DFT results

Calculations on a 2D form of Sn₃GeS₄Se₄ with HISS yield an ionization energy of 6.83 eV.
With PET-OMat-S (machine-learned potential), we obtain for a Co-on-Al substitution (site 1 of 3) in Al₂GaCu₃Se₆ (No. 5) (1 out of 8) a substitution energy of 1.81 eV.
With r²SCAN, we obtain for neutral N at an interstitial site in RuNb₂ (No. 139) (calculated in a cell of 27 atoms) a density of states within about 0.4 eV of the Fermi level of 0.776 states/eV per atom.
With HSE06, we obtain for the (11-20) surface of NbTa₂CN₂ (No. 156) (d_slab = 7.4 Å) (remark: doubtful: it includes the strain energy of another functional's geometry) a surface energy of 3.12 J/m2.
With PET-MAD-S 1.6 (machine-learned potential), we obtain for the (11-20) surface of GaTi₄C₂Se (No. 187) (d_slab = 7.8 Å) a surface energy of 2.14 J/m2.
Calculations on the (10-10) surface of AuPd₂Pt (No. 166) (d_slab = 8.0 Å) with r²SCAN yield a work function of 5.22 eV.
Calculations on Zn₂Co₃Ge₂ (No. 166) with PBEsol yield a lowest optical phonon at the zone centre (negative if imaginary) of 104.0 cm⁻¹.
Calculations on a Be-on-Pt substitution in CoPtO₂ delafossite (1 out of 7) with PET-MAD-S 1.6 (machine-learned potential) yield a substitution energy of -0.95 eV.
With DD-PBE0, we obtain for Ta₂GeO₆ (No. 9) a computed widest gap near the Fermi level of 3.656 eV and a computed gap between filled and empty levels of 3.656 eV.
With PBEsol, we obtain for the (110) surface of Mn₂WSi (No. 225) (d_slab = 6.1 Å) a surface energy of 2.98 J/m2.
With r2SCAN+D3(BJ)-ATM, we obtain for the (100) surface of CsSbF₄ (No. 5) (d_slab = 7.5 Å) an electron affinity of 2.18 eV.
Calculations on the (110) surface of ZnYMgCa (No. 99) (d_slab = 5.0 Å) with HSE06 yield a density of states within about 0.2 eV of the Fermi level of 0.457 states/eV per atom.
Calculations on the (100) surface of In₆PSb₅ (No. 5) (d_slab = 6.8 Å) with r²SCAN yield an electron affinity of 4.40 eV.
With HSE06, we obtain for Pb₆SSe₃Te₂ (No. 99) a lattice constant a of 4.433 Å and a lattice constant c of 18.99 Å.
With SevenNet-0 (machine-learned potential), we obtain for Ti6Al2O (P-3m1) (remark: doubtful: the cell is unstable against strain in DFT) a bulk modulus of 134 GPa.
With LDA, we obtain for a neutral missing Sc atom (site 2 of 3) in Sc₅SbBi₄ (No. 71) (calculated in a cell of 30 atoms) a density of states within about 0.4 eV of the Fermi level of 0.376 states/eV per atom.
With PET-MAD-S 1.6+D3(BJ) (machine-learned potential), we obtain for FrYS2 (R-3m) a shear modulus (Hill average) of 25.01 GPa, a Young's modulus (Hill average) of 62.63 GPa, a Poisson's ratio (Hill average) of 0.252, a longitudinal speed of sound in a polycrystal of 3.788 km/s, a transverse speed of sound in a polycrystal of 2.181 km/s and an elastic Debye temperature of 232.8 K.
With HSE12s, we obtain for Ga₂Rh₃Mn (No. 10) a net moment of 0.81 μB/atom.
Calculations on RuK₂Cl₄Br₂ (No. 139) with r2SCAN+D3(BJ)-ATM yield a volume of 26.8 Å³/atom.
With HISS, we obtain for the (110) surface of InCuAg₄ (No. 123) (d_slab = 8.4 Å) a density of states within about 0.2 eV of the Fermi level of 0.306 states/eV per atom.
Calculations on Y3Pd2Al (P4/mmm) with r²SCAN yield an energy of formation of -0.76 eV/atom.
Calculations on Sn₂Au₂PdSb₂ (No. 12) with PET-OMat-S (machine-learned potential) yield a lowest optical phonon at the zone centre (negative if imaginary) of 26.48 cm⁻¹.
Calculations on a neutral missing Ti atom in CoTi (No. 62) (supercell size: 32 atoms, chemical potential limit: Co-rich) with HSE06 (remark: doubtful: it includes the strain energy of another functional's geometry) yield a defect formation energy of 3.46 eV.
With HSE06, we obtain for PdNi₁₅Zr₈Sb₈ (No. 156) a density of states within about 0.4 eV of the Fermi level of 0.447 states/eV per atom.